Within r2SCAN+D3(BJ)-ATM, an atomically thin sheet of Br₂NbSe₂ in C2/m, monoclinic (1 layer) is found to have a formation energy from the elements of -0.96 eV atom⁻¹.

A (010)-oriented surface of PtS₂SnTe₂ in Imm2, orthorhombic (7.8 Å film) was studied in DFT-PBEsol, where its specific surface energy equals 0.33 J m⁻².

Within rMS-RPBEl, a (112̄0)-oriented surface of GePdTi in P6̄m2, hexagonal (4.3 Å film) (remark: doubtful: it includes the strain energy of another functional's geometry) is found to have a specific surface energy of 1.61 J m⁻².

Sn(Ge) in Ge₃Nb₂Zr₃ in P6₃/mcm, hexagonal (1 in 12) was studied in optB86b-vdW (remark: doubtful: it includes the strain energy of another functional's geometry), where its energy of substitution equals 0.95 eV.